We ran PBEsol+D3(BJ) on rhombohedral perovskite LaCuO₃ and found that its DOS within ~0.2 eV of E_F is 0.269 states/eV per atom. We ran v2-sregTM on C15 HfNi2 (space group Fd-3m) and found that its DOS within ~0.2 eV of E_F is 0.607 states/eV per atom.